Computed values

Formula  Space group  Method  Reflectance at 450 nm [%]  Reflectance at 550 nm [%]  Reflectance at 633 nm [%]  Reflectance at 650 nm [%]
Nb6InBi  Pm-3  DFT (r2SCAN)  56  54  58  59
Y2Pd3Ge5  Ibam, No. 72  DFT (r2SCAN)  51  53  55  56
HfPd2Pt  I4/mmm, No. 139  DFT (r2SCAN)  53  47  45  45
Ca2AgSi  P21/m  DFT (r2SCAN)  45  53  56  56